Simulation summary

According to DFT (PBEsol), a substitutional carbon impurity at the nitrogen site (next to 3 Hf and 3 V) in HfV3Ga2N2 (P3m1) (1 in 8) has a lattice parameter a of 2.980 Å, a lattice parameter c of 12.87 Å, a mean distance between the dopant and its 6 nearest neighbours of 2.104 Å and a change in cell volume per atom of 0.329 %.